Simulation summary

[r2SCAN+rVV10] tetragonal C8H24FeGe4N2S10 [I-4]: largest spin moment within a sphere = 3.30 μB
[DFT (r2SCAN)] monoclinic Ni3Sb2Te2 [C2/m]: absorption of a small sphere in water (400 to 700 nm) = 17 μm²/μm³, absorption of a small sphere in water (700 to 1350 nm) = 3.8 μm²/μm³
[r2SCAN+rVV10] monoclinic Tl2IrBr2Cl4 [C2/m]: theoretical whole band gap of the insulating spin = 1.89 eV
[DFT (r2SCAN)] tetragonal BaRh2GaSn [I4mm]: theoretical band gap with spin-orbit coupling = 0.00 eV
[DFT (r2SCAN)] orthorhombic VCoB3 [Cmcm]: nearest neighbours (B–B) = 1.72 Å, nearest neighbours (Co–B) = 2.02 Å, nearest neighbours (V–B) = 2.27 Å
[DFT (r2SCAN)] monoclinic Mg2HfZr3N6 [C2/m]: volume = 12 Å³/atom
[hybrid DFT (HSE06)] monoclinic K2Ni2NpS4 [C2/m]: theoretical band gap = 1.7 eV
[DFT (r2SCAN)] K2Cu3RuF12 [C2]: electron mass (at 4° from a) = 13 m_e, electron mass (along b) = 22 m_e